Gd at the Al position in GaAl7N8 [Cm, monoclinic] (ordered alloy, Wyckoff position 2a, coordinated by 4 N at an average distance of 1.90 Å) was studied in r2SCAN with HSE06 band edges + a polaron self-interaction correction (remark: the host's gap may be too narrow; 4f levels left out), where its transition level ε(+/0) measured from the VBM equals 0.49 eV and its transition level ε(+/0) measured down from the CBM equals 4.74 eV.